Formula; Symmetry; System; Functional; Remark; Surface energy [J/m²]
(001) rock-salt CsCl surface; Fm3̄m, No. 225; t_film = 6.9 Å; PBE+D3; -; 0.21
Fe₂PtPd intermetallic; I4/mmm, No. 139; (100) facet, t_film = 5.7 Å; EAM (force field); -; 2.17
CrAu₄ intermetallic; I4/m, No. 87; (110) facet, t_film = 9.2 Å; CHGNet 0.3.0 (machine-learned potential); -; 0.39
vacancy-ordered double perovskite Rb2TiCl6; Fm-3m; (111) surface, 11.8 Å film; GGA-PBE; -; 0.06
Ti2Ag; I4/mmm; (001) surface, 17.8 Å film; EAM (force field); -; 1.65
Nb2AsP; Imm2; (100) surface, 10.1 Å film; r²SCAN; doubtful: it includes the strain energy of another functional's geometry; 2.52
(110) SnSiO₄ surface; C222₁, No. 20; t_film = 10.2 Å; MACE-MPA-0 (machine-learned potential); -; 0.45
MnFe₃ intermetallic; P6̄m2, No. 187; (112̄0) facet, t_film = 6.1 Å; PET-OMat-S (machine-learned potential); -; 2.80